Computed values

We ran PBEsol on diffusion of the F interstitial or interstitialcy along the Σ5 (310)[001] symmetric tilt grain boundary in rock-salt TiN (remark: not checked against measurements) and found that its defect segregation energy, E$_{seg}$, from the TiN bulk to the boundary (negative for attraction) is -5.23 eV.